Compound & Case & Method & Remark & Result \\
\hline
the reaction Ti(HN(CH3)2)N* → TiN* + HN(CH3)2* on N/Ti-terminated TiN(100) & - & harmonic transition-state theory on r²SCAN+rVV10//rev-vdW-DF2 & the same calculation in rev-vdW-DF2 missed its lab check on barriers & log10 of the forward rate constant in s⁻¹ (200 °C) 5.2; log10 of the forward rate constant in s⁻¹ (300 °C) 6.4; log10 of the forward rate constant in s⁻¹ (400 °C) 7.2; log10 of the backward rate constant in s⁻¹ (300 °C, per site at unit coverages) 9.9 \\
Ru(CH2CHCHCH)(PhEt) adsorbed on Ru(0001) & PhEt: ethylbenzene & rev-vdW-DF2 & this method missed its lab check & formation energy (against Ru(s), CH4(g) and H2(g)) 9.45 eV \\